HgCrO4 [P21/c]
functional: DFT-r2SCAN
magnetic moment per atom: 0.00 μB/atom

Fe4Co3Si [R-3m]
functional: DFT-r2SCAN
magnetic moment per atom: 1.89 μB/atom